| Crystal | Space group | Case | Method | net spin magnetisation per cell [μB] | max. atomic spin moment m$_s$ [μB] |
|---|---|---|---|---|---|
| Pb3O4 | Pbam | B substituting for O (4-fold site), 1 in 16 | DFT (r2SCAN) | 1 | 0.309 |
| scandium vanadate | P2/c | Va$_{\mathrm{V}}$ (q = 0), periodic cell with 48 atoms | BLYP | 5 | 1.284 |